formula	symmetry	system	method	remark	calculated min. direct gap [eV]	measured
MgZnSi2N4	I-4	-	HSE12s	-	5.036	-
orthorhombic As2Ga2InP	Imm2	-	DFT (PBEsol)	-	0.280	-
Sr2AsCl	R-3m	+1% biaxial strain in the (0001) plane	PBEsol+D3	-	1.529	-
cubic lithium arsenide	Pm-3n	-	M06-HF	-	5.689	-
monoclinic BeMg2Se3	Cc	at the lattice parameters of Mg2BeS3	HSEsol+SOC	-	3.629	-
tetragonal platinum monosulfide	P42/mmc	uniaxial [100] strain of +1%	TASK	-	0.968	unstrained PtS (P42/mmc): optical gap = 0.8 eV (298 K)
rhombohedral HgPb3STe3	R3m	-	DFT (PBEsol)	doubtful: the gap is so narrow that the bands may be crossed or inverted	0.541	-
rhombohedral BiNaSe2	R-3m	-	DFT (PBEsol)	-	1.221	-